DFT-PBE run on InSc5N6 (C2/m) finished: electron effective mass = 0.33 m0
DFT (LDA) run on Sn2VNbO8 (Immm) finished: total magnetic moment per atom = 0.16 μ_B/atom
DFT-PBEsol run on SiGe (C2/m) finished: lattice parameter along the a axis = 13.03 Å, b-axis length = 3.931 Å, lattice parameter c = 6.802 Å, ρ = 3.901 g/cm³, avg. NN distance rNN = 2.385 Å, lattice parameter β (conventional cell) = 100.1 °
rev-vdW-DF2 run on WGeSi (I4mm) (remark: doubtful: it includes the strain energy of another functional's geometry) finished: formation energy per atom = -0.01 eV atom⁻¹